Formula  Case  Theory  Remark  Result
amorphous gallium zinc oxide with an atomic Ga:Zn ratio of 1:1  Zn atom (bonded to 5 O; 2.46 Å from the defect) at interstitial H (charge -1; as a hydroxyl; nearest metals Zn at 2.2 Å, Ga at 2.5 Å, Zn at 2.5 Å, Zn at 2.7 Å and Ga at 3.0 Å)  LAK on r2SCAN geometries  such values missed their lab check; a learned potential made the glass; metals trap two of the electrons  ⁶⁷Zn quadrupole coupling constant (C_Q) 13.0 MHz
amorphous indium zinc oxide with an atomic In:Zn ratio of 1:1  Zn atom (bonded to 4 O at 1.96 to 2.00 Å) (the higher in coupling of 2 such), non-defective cell, melt-quench realization 6  r2SCAN with semicore states  such values missed their lab check; a learned potential made the glass  ⁶⁷Zn quadrupole coupling constant (C_Q) 21.9 MHz
amorphous indium zinc oxide with an atomic In:Zn ratio of 1:2  Zn atom (bonded to 3 O; to 4 O without the defect; 2.50 Å from the defect) at an O vacancy with one H 4.2 Å away (charge -1; as H on metal; the missing O was bonded to 2 In and 2 Zn; the metals nearest to the vacant site are In at 1.6 Å, Zn at 2.0 Å, Zn at 2.5 Å, In at 3.1 Å and Zn at 3.3 Å)  LAK on r2SCAN geometries  such values missed their lab check; a learned potential made the glass; it may ionize in a larger cell; metals trap two of the electrons, and in HSE06 such forms are almost never as stable as charge +1  ⁶⁷Zn quadrupole coupling constant (C_Q) 41.3 MHz
amorphous Ga-Zn oxide (Ga:Zn = 1:2)  Zn atom (bonded to 4 O; 3.87 Å from the defect) at an O vacancy (charge +2; the missing O was bonded to 4 Zn; nearest metals Zn at 2.4 Å, Zn at 2.5 Å, Zn at 2.7 Å, Zn at 2.8 Å and Zn at 3.2 Å)  LAK on r2SCAN geometries  such values missed their lab check; a learned potential made the glass  ⁶⁷Zn quadrupole coupling constant (C_Q) 32.1 MHz
amorphous gallium zinc oxide with an atomic Ga:Zn ratio of 1:5  Zn atom (bonded to 4 O; 3.85 Å from the defect) at an O vacancy (charge +2; the missing O was bonded to 2 Ga and 1 Zn; nearest metals Ga at 1.9 Å, Zn at 2.2 Å, Zn at 3.3 Å, Zn at 3.5 Å and Zn at 3.5 Å)  LAK on r2SCAN geometries  such values missed their lab check; a learned potential made the glass; includes a lasting rearrangement of the glass  ⁶⁷Zn quadrupole coupling constant (C_Q) 30.6 MHz
amorphous form of InGaZnO4  Zn atom (bonded to 4 O; 3.87 Å from the defect) at an O vacancy holding two H (charge 0; as one H on metal and a hydroxyl; the missing O was bonded to 3 In; nearest metals In at 2.0 Å, In at 2.2 Å, In at 2.3 Å, Zn at 3.0 Å and In at 3.2 Å)  LAK on r2SCAN geometries  such values missed their lab check; a learned potential made the glass; includes a lasting rearrangement of the glass  ⁶⁷Zn quadrupole coupling constant (C_Q) 31.1 MHz
amorphous indium gallium zinc oxide with an atomic ratio of In:Ga:Zn = 2:3:1  Zn atom (bonded to 3 O at 1.83 to 1.94 Å), non-defective cell, melt-quench realization 6  r2SCAN with semicore states  such values missed their lab check; a learned potential made the glass  ⁶⁷Zn quadrupole coupling constant (C_Q) 59.1 MHz
amorphous indium gallium zinc oxide with an atomic ratio of In:Ga:Zn = 1:3:2  Zn atom (bonded to 4 O; 3.84 Å from the defect) at an O vacancy holding one H (charge +1; as H on metal; the missing O was bonded to 2 Ga and 2 Zn; nearest metals Zn at 1.7 Å, Ga at 1.9 Å, Ga at 2.3 Å, Zn at 2.4 Å and Ga at 3.4 Å)  HSE06 on r2SCAN geometries  such values missed their lab check; a learned potential made the glass  ⁶⁷Zn quadrupole coupling constant (C_Q) 24.6 MHz
amorphous In-Zn oxide (In:Zn = 1:5)  Zn atom (bonded to 4 O; 3.58 Å from the defect) at an O vacancy (charge +2; the missing O was bonded to 4 Zn; nearest metals Zn at 1.9 Å, Zn at 2.0 Å, Zn at 2.1 Å, Zn at 2.9 Å and Zn at 3.3 Å)  HSE06 on r2SCAN geometries  such values missed their lab check; a learned potential made the glass  ⁶⁷Zn quadrupole coupling constant (C_Q) -19.5 MHz
amorphous indium gallium zinc oxide with an atomic ratio of In:Ga:Zn = 1:3:6  Zn atom (bonded to 4 O; 3.60 Å from the defect) at an O vacancy holding two H (charge 0; as two H on metals; the missing O was bonded to 4 Zn; nearest metals Zn at 1.8 Å, Zn at 2.1 Å, Zn at 2.4 Å, Zn at 2.8 Å and Ga at 3.4 Å)  HSE06 on r2SCAN geometries  such values missed their lab check; a learned potential made the glass  ⁶⁷Zn quadrupole coupling constant (C_Q) 26.7 MHz
amorphous indium gallium zinc oxide with an atomic ratio of In:Ga:Zn = 1:1:4  Zn atom (bonded to 4 O at 1.90 to 2.05 Å), non-defective cell, melt-quench realization 6  LAK on r2SCAN geometries  such values missed their lab check; a learned potential made the glass  ⁶⁷Zn quadrupole coupling constant (C_Q) -24.2 MHz
amorphous indium gallium zinc oxide with an atomic ratio of In:Ga:Zn = 2:1:3  Zn atom (bonded to 4 O; to 5 O without the defect; 3.30 Å from the defect) at an O vacancy (charge 0; the missing O was bonded to 1 In and 2 Zn; nearest metals Zn at 1.2 Å, In at 1.8 Å, Zn at 2.5 Å, Zn at 3.3 Å and Zn at 3.3 Å)  DFT (r2SCAN)  such values missed their lab check; a learned potential made the glass  ⁶⁷Zn quadrupole coupling constant (C_Q) 14.6 MHz; EFG asymmetry parameter η 0.71
amorphous indium gallium zinc oxide with an atomic ratio of In:Ga:Zn = 1:1:2  Zn atom (bonded to 5 O; to 4 O without the defect; 2.45 Å from the defect) at an O vacancy with one H 4.8 Å away (charge -1; as H on metal; the missing O was bonded to 1 In and 2 Zn; the metals nearest to the vacant site are In at 1.4 Å, Zn at 2.0 Å, Zn at 2.5 Å, Zn at 3.1 Å and Zn at 3.3 Å)  DFT (r2SCAN)  such values missed their lab check; a learned potential made the glass; metals trap two of the electrons, and in HSE06 such forms are almost never as stable as charge +1  ⁶⁷Zn quadrupole coupling constant (C_Q) 31.7 MHz; EFG asymmetry parameter η 0.20
amorphous indium zinc oxide with an atomic In:Zn ratio of 1:3  Zn atom (bonded to 4 O; 3.43 Å from the defect) at an O vacancy with one H 3.7 Å away (charge -1; as H on metal; the missing O was bonded to 4 Zn; the metals nearest to the vacant site are Zn at 1.3 Å, Zn at 1.7 Å, Zn at 1.7 Å, Zn at 2.8 Å and In at 3.3 Å)  HSE06 on r2SCAN geometries  such values missed their lab check; a learned potential made the glass; it may ionize in a larger cell; metals trap two of the electrons, and in HSE06 such forms are almost never as stable as charge +1; includes a lasting rearrangement of the glass  ⁶⁷Zn quadrupole coupling constant (C_Q) 26.9 MHz
amorphous gallium zinc oxide with an atomic Ga:Zn ratio of 2:1  Zn atom (bonded to 4 O; 3.16 Å from the defect) at an O vacancy (charge +2; the missing O was bonded to 2 Ga and 1 Zn; nearest metals Ga at 1.9 Å, Ga at 2.0 Å, Zn at 2.0 Å, Zn at 3.2 Å and Ga at 3.3 Å)  LAK on r2SCAN geometries  such values missed their lab check; a learned potential made the glass; includes a lasting rearrangement of the glass  ⁶⁷Zn quadrupole coupling constant (C_Q) -28.1 MHz
amorphous indium zinc oxide with an atomic In:Zn ratio of 2:1  Zn atom (bonded to 5 O at 1.93 to 2.34 Å), non-defective cell, melt-quench realization 6  LAK on r2SCAN geometries  such values missed their lab check; a learned potential made the glass  ⁶⁷Zn quadrupole coupling constant (C_Q) -20.3 MHz